First-principles data

r2SCAN predicts that potassium dithioferrate (KFeS₂) (space group C2/c, no. 15) has a net moment of 0.00 μB/atom.

HSE06 gives SrCuScS₃ (space group Cmcm, no. 63) a theoretical least direct gap of 2.14 eV.

r2SCAN predicts that Sr₂ReO₅ (space group C2/m, no. 12) (remark: the magnetic order is undecided) has a largest atomic moment of 0.32 μB, a magnetisation of 0.00 T, a size of the spin polarisation at Fermi level of 0.0 % and a lead of parallel spins over the best other order of -2 meV per magnetic atom.

r2SCAN predicts that orthorhombic lanthanum lutetium oxide (treated as non-magnetic) has an energy of formation of -3.78 eV/atom.